DFT results

[r²SCAN+rVV10] cubic K2AuI in Fm-3m: crystal density = 4.94 g/cm3, ΔE vs. competing phases = 66 meV/atom, E_coh = 2.69 eV per atom